Simulation summary

Crystal & Case & Method & Remark & log10 of the ratio of the uptake rate on Mo(110) to that on Si$_3$N$_4$ at 150 °C & log10 of the ratio of the uptake rate on Mo(110) to that on Si$_3$N$_4$ at 250 °C & log10 of the ratio of the uptake rate on Mo(110) to that on Si$_3$N$_4$ at 350 °C \\
\hline
bare Mo(110) versus amorphous Si3N4 with 4.3 NH2 and 4.3 NH per nm² & initial uptake of Mo(CO)6 after the inhibitor 1-octanethiol (100 Pa; a full layer wherever it stays), precursor at 10 Pa & transition-state theory on rev-vdW-DF2//r2SCAN+rVV10 (no better than guessing on published processes) & this method missed its lab check on sticking probabilities; first steps on ideal surfaces, not a film's selectivity; one patch of a glass that a learned potential made; the slab has a lower form; this approach missed its lab check on selectivity; uptake on Mo(110) is rough & -32.2 & -26.7 & -22.9 \\